Calculated properties

When LiFeSi2O6 [C2/c] is calculated with r²SCAN+U, the electron density of states mass is 24 m_e, the effective density of conduction states at 300 K is 2.9e+21 per cm³, the distance to the next conduction band of its spin is 0.00 eV, the hole mass is 4.1 m_e, the hole density of states mass is 6.2 m_e and the effective density of valence states at 300 K is 3.9e+20 per cm³.
When Ca2VO4 [I-42d] is calculated with r²SCAN+U, the electron density of states mass is 3.7 m_e, the effective density of conduction states at 300 K is 1.8e+20 per cm³, the distance to the next conduction band of its spin is 0.78 eV, the hole mass is 30 m_e, the hole density of states mass is 16 m_e and the effective density of valence states at 300 K is 1.7e+21 per cm³.
When HfGeMoO6 [P4_2nm, no. 102] is calculated with r²SCAN+U, the electron density of states mass is 14 m_e, the effective density of conduction states at 300 K is 1.3e+21 per cm³, the distance to the next conduction band of its spin is 0.00 eV, the hole mass is 9.7 m_e, the hole density of states mass is 16 m_e and the effective density of valence states at 300 K is 1.6e+21 per cm³.
When Cs3CeY2S6 [C2/m, no. 12] is calculated with r²SCAN+rVV10, the electron density of states mass is 0.88 m_e, the effective density of conduction states at 300 K is 2.1e+19 per cm³, the distance to the next conduction band of its spin is 0.33 eV, the distance to the conduction bottom of the other spin is 0.05 eV, the hole density of states mass is 20 m_e and the effective density of valence states at 300 K is 2.3e+21 per cm³.
We ran r2SCAN meta-GGA on Mg4CdS5 [I-4m2, no. 119] and found that its electron density of states mass is 0.29 m_e, its effective density of conduction states at 300 K is 4e+18 per cm³, its distance to the next conduction band is 0.85 eV, its hole mass is 1.8 m_e, its hole density of states mass is 4.8 m_e and its effective density of valence states at 300 K is 2.6e+20 per cm³.
We ran r²SCAN+rVV10 on RaPb2P2 [R-3m, no. 166] and found that its electron density of states mass is 0.19 m_e, its effective density of conduction states at 300 K is 2e+18 per cm³, its distance to the next conduction band is 1.74 eV, its hole mass is 0.31 m_e, its hole density of states mass is 0.28 m_e and its effective density of valence states at 300 K is 3.7e+18 per cm³.
When AcBS3 [Pna21] is calculated with r2SCAN meta-GGA, the electron density of states mass is 6.4 m_e, the effective density of conduction states at 300 K is 4.1e+20 per cm³, the distance to the next conduction band is 0.00 eV, the hole mass is 3.8 m_e, the hole density of states mass is 8.0 m_e and the effective density of valence states at 300 K is 5.6e+20 per cm³.
When Na2GdYO4 [I-4m2] is calculated with r2SCAN meta-GGA, the electron density of states mass is 0.46 m_e, the effective density of conduction states at 300 K is 7.8e+18 per cm³, the distance to the next conduction band of its spin is 0.05 eV, the hole mass is 1.8 m_e, the hole density of states mass is 9.3 m_e and the effective density of valence states at 300 K is 7.2e+20 per cm³.